DFT results

## In1 Mo3 O9 (P6mm, hexagonal), [0001] axis strained by +3.6%, remaining dimensions unchanged
DFT-r2SCAN results
mean nearest-neighbor separation: 1.886 Å
shortest center-to-vertex distance in the Mo coordination polyhedron: 1.704 Å
longest Mo bond length in the first coordination shell: 1.929 Å

## Nb6Mo5Ni (Immm)
SevenNet-0 (machine-learned potential) results
remark: without LO-TO splitting
top zone-centre optical mode: 213 1/cm